Simulation summary

a free-standing (101) film of 6 cation layers cut from tetragonal (P42/nmc) ZrO2, indexed on a 3.6 × 3.6 × 5.2 Å cell, bare, doped with 1 Nb for Zr and 1 N for O per 45 Å² cell, dopants in the second cation layer / PBEsol on r2SCAN+rVV10 geometries (remark: not checked against measurements) / Nb incorporation energy from monoclinic NbON with monoclinic ZrO₂ formed 0.463 eV per Nb / doping-induced shift of the dopant-side vacuum level relative to the far-side vacuum level -0.01 eV